monoclinic Ba2MgO7Si2 (space group C2/c), O-site N, site 4e at 0 0.33 0.25 by r2SCAN with HSE06 band edges -> emission width at 300 K (electron capture at charge 0) 0.78 eV
hexagonal Al2LaPt3 (0001) (space group P6/mmm), terminated by LaAl2 over 3 Pt by r²SCAN -> work function 3.81 eV